formula, space group, case, theory, remark, result
"Zn2SnO4 (P4122), with 25% of Sn replaced by Ta (3.1 × 10^21 cm^-3)", -, "periodic charge-neutral doping, pristine r2SCAN lattice constants, SOC not included", r²SCAN, not checked against measurements, spectral weight kept by the unfolded band (at the Fermi surface) 61 %; share of the band on Ta (at the Fermi surface) 19 %; share of the band on the replaced atom before doping (at the Fermi surface) 5.5 %
substitutional Sn on Al sites at the Σ3 (111)[1-10] STGB in CsCl-structured RuAl, -, number of solute atoms per unit GB area = 1.62 nm⁻², r²SCAN, -, "shortest Sn-Ru distance 2.71 Å; shortest Sn-Al distance 3.16 Å; Bader charge of the Sn solute 0.59 e; expansion normal to the boundary, relative to the clean one 0.07 Å"
beta-Ga2O3, -, "Be_Ga-Cl_O associate, charge +1, spin 1/2, on the Ga site with 4 O at a mean 1.84 Å and the O site with 3 Ga at a mean 1.91 Å, about C1 symmetry, nucleus: O with 3 Ga at 1.88 to 2.03 Å, 2.31 Å from the atom with the most spin", r²SCAN on HSE06 geometries, in a test radical the isotropic part was over 25% off the all-electron value, isotropic ¹⁷O hyperfine coupling a -75.1 MHz; axial ¹⁷O hyperfine coupling b (A∥ = a + 2b) -54.6 MHz
4H-SiC, P63mc, "Cl_C center, 4H phase, 1×10²⁰ cm⁻³ defects on C h sites, charge state -1, without free-carrier scattering, orientationally averaged", PBEsol (partly with r²SCAN force constants) + T-matrix and Boltzmann transport, "the same calculation in r2SCAN missed its lab check on dopants that give free carriers; the defect's scattering is probably a little low; from a small supercell, whose images affect the defect strongly", reduction of the lattice thermal conductivity at 300 K 56 %; added thermal resistivity at 300 K 3.0 m K/kW
clean Ru(0001), -, "band of the Mo-Cl stretch of Cl bonded to Mo (mixed with the Ru-O stretch of O bonded to Mo and Ru; one mode per cell) at the reacting site before the step MoO2Cl* → MoO2* + Cl* (earlier: MoO2Cl2 dissociates at its bond to Cl), A_cell = 1.0 nm²", r²SCAN+rVV10, -, mean length of the stretching bonds 2.265 Å; Cartesian force constant between the bond's two atoms (along the bond) 14.0 eV/Å²; share of the named motion in the band 65 %
non-crystalline SiBCN with 8 atom % H (represented by Si28B24N54C8H10), -, "one Xe atom, at one cell's bottleneck, in a ring of 8 Si, 3 B and 11 N atoms, centred 1.71 Å from the nearest atom of the undisturbed glass, closest contact Xe to H 2.51 Å, at the transition state", r²SCAN+rVV10, the glass is a bond-switching model, harmonic wavenumber of the guest with the glass held still (highest mode) 180 cm-1; harmonic wavenumber of the guest with the glass held still (2nd highest mode) 90 cm-1
gas-phase oxidative addition Ru(Me-amd)2(CO) + N2H4 → Ru(Me-amd)2(NH2)2(CO), -, "Me-amd: N,N'-dimethylacetamidinate", ωB97X-D3(BJ), "a species has a lower, rearranged form", "N-N distance (broken bond, in the product) 2.75 Å; N-N Mayer bond order (broken bond, in the product) 0.00; Ru-N distance (shorter new bond in the product) 1.96 Å; Ru-N Mayer bond order (shorter new bond in the product) 1.04; Ru-N distance (longer new bond in the product) 2.07 Å; Ru-N Mayer bond order (longer new bond in the product) 0.89"
gas-phase silyl group transfer between CoCl2 and SiHCl3 producing Co(SiCl3)Cl and HCl, -, -, ωB97M-V//ωB97X-D3(BJ), not checked against measurements; the saddle lies below the separated products, "activation enthalpy at 298 K (from separated reactants, quartet path) 131.8 kJ/mol"
fluorine incorporated in place of oxygen in an amorphous In-Ga-O network (In-to-Ga ratio of 1 to 5), -, -, HISS, a learned potential made the glass; not checked against measurements; a lower hop is often missed; one hop doesn't show how mobile it is, "standard deviation over sites of the lowest single-hop barrier (charge +1, F moves to another place) 0.69 eV"
Al, Fm-3m, "kink in a densely packed, square-faceted step of type A on the (111) facet, unreconstructed, from vicinal (659), kink spacing 9.9 Å, terrace width 9.4 Å, averaged over Al atoms with coordination number 9 (cutoff 3.41 Å)", PBEsol, -, outward displacement from the bulk site (normal to the vicinal surface) 0.01 Å; mean change in its bond lengths from the bulk -0.4 %
wurtzite GaN, P63mc, "Be on Ga's site next to Mg on Ga's site, net spin 0 μB at charge 0 and 1 μB at charge -1", HSE06, one charge is never the lowest (negative U); the spin is unsure; one vibration describes it poorly; such values missed their lab check, "effective phonon energy (charge 0, along the 0/-1 configuration coordinate) 53 meV; effective phonon energy (charge -1, along the 0/-1 configuration coordinate) 54 meV"
Si–O bond scission in Si(OSiH3)(CH3)2–OSiH3 (low-k SiCOH cluster model) by H3PO4 together with H3O⁺ in water, -, "1 M pre-complexed etchant, +3 explicit H2O, associative route", LC-ωPBE-D3(BJ)/SMD//B3LYP-D4, this method missed its lab check, "Gibbs energy of the reactant complex relative to the separated reactants (25 °C) 24.1 kJ/mol; Gibbs energy of the first transition state relative to the separated reactants (Si-O forms and H transfer, 25 °C) 79.5 kJ/mol; Gibbs energy of the intermediate relative to the separated reactants (adduct, 25 °C) 69.0 kJ/mol; Gibbs energy of the second transition state relative to the separated reactants (Si-O breaks and H transfer, 25 °C) 70.8 kJ/mol; Gibbs energy of the product complex relative to the separated reactants (25 °C) 27.3 kJ/mol"
O_i near the Al2O3/GaN(0001) interface, -, "0.0 Å into the GaN from interface 2, the N face, (000-1), of GaN against Al2O3, bonded to 3 Ga at charge +2, bonded to 3 Al at charge -2, Fermi level at the VBM of GaN, against O2 molecules", r²SCAN, one site in one model; its depth differs with its charge; not checked against measurements, formation energy (charge -2) 2.66 eV
CH2-bridged OSG (SiCOH) with CH2 at 25% of the bridging sites (modeled as Si32C16O48H32), -, "reaction Si-C + H2S → Si-SH + H-C of one molecule with one Si-C bond, scissile bond of 1.87 Å chosen to give a low-energy transition structure, attacked Si center bearing 2 O and 2 C, departing C bearing 2 H and 2 Si, angled 109°, 110° and 111° from that bond", r²SCAN on r²SCAN+rVV10 geometries, "barely checked against measurements; the glass is a bond-switching model; probably about 0.2 eV too low, to judge by coupled cluster on molecules", transition-state energy (relative to the free gas and the empty glass) 2.11 eV; activation barrier (from the molecule's lowest state beside the bond) 2.41 eV
monoclinic ZrO2, P21/c, "Ti_Zr-O_i associate, charge +2, atom: O with 2 O at 1.46 to 1.48 Å, 1 Ti at 2.22 Å and 1 Zr at 2.69 Å, part of the defect", r²SCAN ΔSCF, "such values missed their lab check; less sure, as charge may have moved towards the hole", core-level O 1s binding-energy shift (relative to the mean over O's sites in the perfect crystal) 5.53 eV; final-state (screening) part of the O 1s shift (relative to the mean over O's sites in the perfect crystal) -0.28 eV
bare TiN(100), -, "W atom (in F5W; bonded to 5 F, and to N of the surface) of the adsorbed product of the step WF6 → WF5* + F*, coverage 0.86 per nm²", r²SCAN ΔSCF on r²SCAN+rVV10 geometries, "its lab check passed, but had no case like this; the program warned about the relaxation's electronic state; its calibration, in a metal, may not carry over; the product may have lower forms; about the mean of a spin-split line; less sure for a transition metal in a compound", "core-level W 4f7/2 binding energy (from the Fermi level, calibrated to one measured line) 32.85 eV"
self-supported h-BN sheet one atomic layer thick, -, "one impact of a neutral 25 eV F atom, incident along the normal, aimed at a point 0.1 Å from the highest B atom, on a line that passes 0.10 Å from B at the top and 1.38 Å from N at the top, slab at 0 K, at the moment of the greatest force on the projectile", RPBE on r²SCAN geometries, "not checked against measurements; one trajectory, not a mean", potential energy (relative to the slab at rest and the projectile far away) 14.57 eV
MoF5 adsorbed on Mo(110) with an Si precoverage of 10.7 nm⁻², -, lateral cell area: 1.12 nm², r²SCAN+rVV10//rev-vdW-DF2, the same calculation in rev-vdW-DF2 missed its lab check on clean surfaces; a ligand has nearly left the adsorbed molecule, adsorption energy (negative if bound) -3.18 eV
Ga-doped polar orthorhombic ZrO2 (Pca2₁) with Ga on 6.25% of cation sites and charge-compensating vacancies on 1.56% of O sites, -, "lattice-matched to the polar phase's (001) plane under 0% biaxial strain, own minimum-energy orientation, cation disorder from a single Zr30Ga2O63 SQS", PBEsol, not checked against measurements, shortest edge of the pseudocubic cell 5.041 Å; middle edge of the pseudocubic cell 5.067 Å; longest edge of the pseudocubic cell 5.247 Å
hydroxylated (001) surface of monoclinic HfO2 with 7.6 bridging OH groups per nm², -, "surface Hf atom (bonded to 6 O, and to Cl of the adsorbate; 1.2 Å below the adsorbate-free surface's top heavy atom) beside intact adsorbed Cl2, θ = 0.95 nm⁻²", r²SCAN on r²SCAN+rVV10 geometries, -, "Bader charge of Hf (ground state) 2.62 e; Bader charge of Hf (with the core hole, counting its charge) 2.75 e"
Si2 Ti1, Cmcm, "Au diffusing interstitially, a < c < b", RPBE on r²SCAN geometries, not checked against measurements, migration barrier (along [100]) 1.31 eV; migration barrier (within the (010) plane) 1.31 eV; upper bound on the migration barrier (in all three dimensions) 2.49 eV; solution energy at the highest saddle (against bulk Au) 5.06 eV
Ru1 Ti1, Pm-3m, "F_i center, energetically preferred site, F with 2 Ru and 4 Ti neighbors, HF as the F source, H2 released", RPBE on rescaled r²SCAN geometries, not checked against measurements, solution energy (without zero-point energy) 3.85 eV; solution energy (with zero-point energy from r2SCAN) 3.80 eV
As_In defect near the interface between HfO2 and In-terminated InAs(001), -, "3.5 Å into the InAs from interface 2, the lower cation-terminated (001) face of InAs against HfO2, at a site bonded to 4 As", TASK, one site in one model; shallow levels aren't counted, stable charge with the Fermi level at the VBM of InAs 2 e; stable charge with the Fermi level at the CBM of InAs 0.00 e
Si2Cl6* → 2 SiCl3* on Si-terminated NbSi2(10-12) with 3.3 N(CH3)2/nm² preadsorbed, -, lateral cell area: 1.53 nm², harmonic transition-state theory on r²SCAN+rVV10//rev-vdW-DF2, "the same calculation in rev-vdW-DF2 missed its lab check on clean surfaces' barriers; an adsorbed state may be short-lived; the surface itself rearranges; the layer rearranges into a higher form than its reference, and a lower one may exist; the search may have missed a lower arrangement of the layer; a lower path, on which other bonds change too, may exist; only an estimate, as no saddle converged; may be too fast, as any rise to the separated fragments isn't counted", log10 of the forward rate constant in s⁻¹ (200 °C) -9.2; log10 of the forward rate constant in s⁻¹ (300 °C) -5.7; log10 of the forward rate constant in s⁻¹ (400 °C) -3.2